PBEsol predicts that Pb2SeTe (space group #166) has an average volume per atom of 31 Å³ per atom.